Computed values

Within r²SCAN + Landauer transport, Co at the Σ5 (001) twist grain boundary in fcc Ir (substituting for Ir, 1.35 solute atoms per nm²) (remark: this method missed its lab check on pure metals' clean boundaries; what a magnetic solute adds depends strongly on the functional; the functionals differ on the solute's moment; may not be converged) is found to have a RA_↑ of 1.34 fΩ m² and an AR_↓ of 1.24 fΩ m².

the (21-31) twin in hcp Ru with Co atoms at the boundary (occupying Ru lattice sites, 1.07 solutes per nm²) was studied in PBEsol + Landauer transport (remark: the same calculation in r2SCAN missed its lab check on pure metals' clean boundaries; what a magnetic solute adds depends strongly on the functional; the functionals differ on the solute's moment; may not be converged; its magnetic state is unsure), where its RA_↑ equals 1.54 fΩ m² and its AR_↓ equals 1.54 fΩ m².